[PBEsol ΔSCF on r2SCAN+rVV10 geometries] SiO₂(101) (α-cristobalite, single SiOH: 4.9 nm⁻²), N atom (in C9H24N3O3Zr; bonded to 2 C and Zr; one of 3 alike) of the adsorbed product of the step O-Zr(NEtMe)3* + O3 → O-Zr(NEtMe)2(NMeCHMe-OOOH)* (earlier: Zr(NEtMe)4 binds at O-H and loses NEtMe as HNEtMe), surface coverage 0.61 nm⁻² (remark: not checked against measurements; the product may have lower forms): N 1s binding energy shift relative to N bonded to 2 C and Zr in gas-phase TEMAZ = 0.16 eV
[r2SCAN meta-GGA] amorphous In-Zn oxide (In:Zn = 5:1), O atom (bonded to 2 In and 1 Zn; 2.13 Å from the defect) at interstitial H (charge -1; as a hydroxyl; nearest metals In at 2.7 Å, In at 2.7 Å, In at 2.9 Å, In at 3.3 Å and In at 3.3 Å) (remark: such values missed their lab check; a learned potential made the glass; metals trap two of the electrons, and in HSE06 such forms are almost never as stable as charge +1; includes a lasting rearrangement of the glass): ¹⁷O NMR quadrupolar coupling parameter C_Q = -3.87 MHz, quadrupolar asymmetry parameter η_Q = 0.59